{"compound": "NH₃ adsorbate on the clean (110) surface of copper", "system": "coverage 0.93 per nm², intact", "method": "vdW-DF2", "shortest bond from adsorbate N to surface Cu [Å]": 2.14}